WC run on Rb2NaInI4 (P2/m, no. 10) finished: average volume per atom = 42.5 Å³/atom
DFT-HSE06 run on RuPt2Ag (P4/mmm, no. 123) (remark: doubtful: it includes the strain energy of another functional's geometry) finished: E_form = 0.02 eV per atom
LAK run on MgHg2SSe2 (P3m1) finished: average DOS within approximately ±0.2 eV of the Fermi level = 0.303 states/eV per atom
DFT-PBEsol run on TaNb3CN (Imm2, no. 44) finished: B0 = 221 GPa
DFT-PBEsol run on In3N2P (I-4m2) finished: average volume per atom = 18.4 Å³/atom
Stillinger-Weber (force field) run on Cd3Zn2S4Se (R3m) finished: average volume per atom = 23.1 Å³/atom
r²SCAN+D3(BJ) run on tungstenite (WS2) (P6_3/mmc, no. 194), +1.2% shear, axes [0001] and [11-20] finished: strain-induced change in total energy = 0.143 meV atom⁻¹, σ_shear = 0.210 GPa
DFT-HSE06 run on Pb5SSe3Te (I4mm, no. 107), uniaxial strain ε = -1.5% along [001] finished: mean transverse strain ε_trans = 0.176 %